evGW0 run on chalcopyrite CdSiP2 finished: calculated electronic band gap = 2.19 eV; vs experimental value: band gap 2.2 eV
r2SCAN run on trigonal Fe2Co3Ga in P-3m1, trigonal, (10-14) face finished: electron work function = 4.75 eV
Boltzmann equation in r²SCAN run on tetragonal Zn5SeS4 in I-4m2, tetragonal finished: coherence fraction κ_C/(κ_P + κ_C) at 300 K from r2SCAN BTE calculations = 1.00 %, κ_L anisotropy (max/min) at 300 K from the r²SCAN phonon BTE = 1.31, κ_lat along the lowest-conductivity axis (T = 300 K, BTE, r²SCAN) = 14.89 W/m·K, r2SCAN BTE mode-averaged phonon linewidth normalized by frequency at 300 K = 1.60 %, average lattice thermal conductivity at 300 K from the Boltzmann transport equation with r2SCAN = 18.00 W/m·K, r2SCAN orientationally averaged lattice thermal conductivity κ_lat for 20 nm grains at 300 K = 3.14 W/m·K
HSE06 run on orthorhombic K2Ni3Se4 in Fddd, orthorhombic finished: calculated min. direct gap = 1.86 eV
r²SCAN+rVV10 run on tetragonal CaCu2O4 in I4_1/a, tetragonal finished: cell volume per atom = 10.8 Å3/atom
r²SCAN+rVV10 run on monoclinic SrCa3Mg4Si8O24 in P2, monoclinic, (010) face finished: surface energy = 1.24 J/m2
HSE06 run on trigonal Li2CdO2 in P-3m1, trigonal finished: calculated min. direct gap = 3.94 eV, theoretical density = 5.22 g/cm3, energy relative to competing phases = -1 meV per atom
r2SCAN run on hexagonal K2PbO3 in P6_3/mcm, hexagonal finished: B_0 = 69 GPa
HSEsol run on AgBi3O6 in P2/m (remark: without LO-TO splitting) finished: maximum zone-center phonon frequency (no LO-TO splitting) = 610 1/cm
r2SCAN run on rhombohedral BaGa2Sb2O7 in R32, rhombohedral, (10-11) face finished: surface energy = 0.77 J/m2
r²SCANh run on monoclinic BaV4O9 in P2/c, monoclinic (remark: the magnetic order is undecided) finished: maximum local magnetic moment = 0.79 Bohr magnetons, μ_0M = 0.00 T
r2SCAN run on tetragonal Pt7AgSb2 in I4/mmm, tetragonal finished: calculated electronic band gap = 0.00 eV
HSE06 run on orthorhombic SrZn2O3 in Immm, orthorhombic finished: calculated min. direct gap = 3.63 eV
r2SCAN run on cubic Mg5Pd6Ag4Si16 in F-43m, cubic, (110) face finished: surface energy = 0.84 J/m2
r2SCAN run on cubic Nb3W in Fm-3m, cubic finished: theoretical density = 11.07 g/cm3, energy relative to competing phases = 9 meV per atom, cohesive energy = 6.84 eV/atom, N(E_F) = 1.06 per eV per atom
r2SCAN run on hexagonal Ti5Ge3 in P6_3/mcm, hexagonal finished: intermediate principal plasma energy normalized to the largest = 0.71, solar absorptance of a flat surface = 46 %, daylight transmittance at a film thickness of 10 nm = 25 %, plasmonic quality factor −ε_1/ε_2 at 250 nm = 0.00, reflectance at 250 nm = 39 %, variation of reflectance R with polarisation at 250 nm = 0 points